the reaction MoO2(C2H5)I* + H* → MoO2I* + C2H6* on Mo(110) by optB88-vdW//rev-vdW-DF2 (remark: the same calculation in rev-vdW-DF2 missed its lab check; only an estimate, as no saddle converged) => barrier height from the separately adsorbed reactants 0.85 eV
reaction of adsorbed CH with adsorbed O to form adsorbed OH and adsorbed C on Ru(10-11) by optB88-vdW//rev-vdW-DF2 (remark: the same calculation in rev-vdW-DF2 missed its lab check) => barrier height from the separately adsorbed reactants 1.93 eV
the reaction H2* + Cl* → HCl* + H* on Rh(111) precovered with 7.0 Cl per nm², 1.01 nm² cell by rev-vdW-DF2 (remark: this method missed its lab check on clean surfaces' barriers) => barrier height from the separately adsorbed reactants 0.80 eV, Ea of the reverse step, with the products adsorbed apart as the reference 0.95 eV
SiF* + H* → HF* + Si* on Ir(211) by RPBE//rev-vdW-DF2 => barrier height from the separately adsorbed reactants 2.10 eV